the barium vanadium chloride BaV₂Cl₆ [P3̄1m, No. 162] was studied in r²SCAN+U (remark: the magnetic order is undecided), where its site magnetic moment (max.) equals 2.52 Bohr magnetons, its saturation magnetization equals 0.28 T and its min(E_non-FM) − EFM equals -0.1 meV per magnetic atom.

the technetium manganese carbide TcMn₂C [Pnma, No. 62] was studied in r²SCAN, where its magnetization M equals 0.00 μ_B/atom.

Within r²SCAN, Ti3Pd3Si2As [P-62m] is found to have a magnetization M of 0.00 μ_B/atom.

the cesium manganese iron chloride Cs₂MnFeCl₆ [P3̄m1, No. 164] was studied in r²SCAN+U+rVV10, where its average volume per atom equals 27.2 Å³/atom.

the rubidium palladium fluoride Rb₂PdF₅ [P4/mmm, No. 123] was studied in r²SCAN, where its calculated smallest direct gap equals 1.17 eV.

the barium cobalt oxide Ba₈Co₈O₂₃ [Cm, No. 8] was studied in r²SCAN+U, where its E_f equals -1.96 eV atom⁻¹.

PaAl₂ intermetallic [Fd3̄m, No. 227] was studied in r²SCAN, where its site magnetic moment (max.) equals 0.82 Bohr magnetons, its saturation magnetization equals 0.00 T, its absolute value of the spin polarization at EF equals 0.0 % and its min(E_non-FM) − EFM equals -5 meV per magnetic atom.

Within HSE06, Li₂MgC₂O₆ [C2/m, No. 12] is found to have a calculated electronic band gap of 6.81 eV.

Hf₂PoBr₆ [C2/m, No. 12] was studied in r²SCAN+rVV10, where its calculated density equals 5.98 g/cm³, its E_hull (compound itself excluded from the hull) equals 31 meV atom⁻¹ and its E_coh per atom equals 4.13 eV atom⁻¹.

the lithium protactinium selenide Li₃PaSe₄ [P2/c, No. 13] was studied in r²SCAN+rVV10, where its shear elastic modulus equals 20 GPa and its Young's modulus equals 51 GPa.

LiBi2AuSe4 [C2/c] was studied in r²SCAN with spin-orbit coupling, where its bandgap computed using r2SCAN with SOC equals 0.87 eV.

Within r²SCAN+rVV10, the manganese cobalt phosphide MnCoP₈ [C2, No. 5] is found to have a B0 of 145 GPa.

Within r²SCAN+rVV10, the cesium arsenide Cs₃As [Pm3̄m, No. 221] is found to have a magnetization M of 0.00 μ_B/atom.

Cs2LiAuS2 [Cccm] was studied in an optimally tuned hybrid (PBE-based), where its tuned short-range exact-exchange mixing parameter equals 32.8 % and its Wannier function spread (tuning orbital) equals 3.10 Å².

Ni2PdBr6 [P-3m1] (double counting: following, kelvin: 600) was studied in PBEsol+DMFT at 600 K, where its relative spectral weight of the magnetic ions at the poorer edge of that gap equals 34 %.

Within rev-vdW-DF2, BaGeBr₆ [R3̄, No. 148] is found to have a calculated density of 4.84 g/cm³ and an E_hull (compound itself excluded from the hull) of 128 meV atom⁻¹.

HfOSe [P4/nmm] was studied in r²SCAN, where its average volume per atom equals 14.8 Å³/atom.

Within GGA-PBEsol, CoBa₂SbO₆ [C2/c, No. 15] is found to have an E_f of -1.98 eV atom⁻¹.

Within HSEsol, Rb3Au3Sb2 [R-3m] is found to have a calculated electronic band gap of 1.53 eV.

the lithium chromium oxide Li₃CrO₄ [Pmn2₁, No. 31] (bands: r2scan) was studied in constrained RPA (on r²SCAN's bands without spin), where its constrained-RPA on-site interaction U for the frontier d manifold equals 4.7 eV, its on-site exchange interaction J of the frontier d bands in the constrained random-phase approximation equals 0.42 eV, its U_cRPA/W for the frontier d states equals 15.47 and its interionic electron-transfer cost normalised to the hopping-induced spread of the orbitals equals 12.27.

the tantalum vanadium oxide Ta₁₀V₂O₇ [Cmmm, No. 65] was studied in GGA-PBE, where its magnetization M equals 0.00 μ_B/atom.

Within r²SCAN+U, Cr₂Si₄O₁₁ [P1, No. 1] is found to have a site magnetic moment (max.) of 2.40 Bohr magnetons, a saturation magnetization of 0.00 T and a min(E_non-FM) − EFM of -121 meV per magnetic atom.

the cerium cadmium fluoride CeCd₂F₈ [I4̄2m, No. 121] was studied in r²SCAN, where its B0 equals 96 GPa.

Sr₂BC₃N₃ [Pm, No. 6] was studied in r²SCAN, where its E_f equals -0.41 eV atom⁻¹.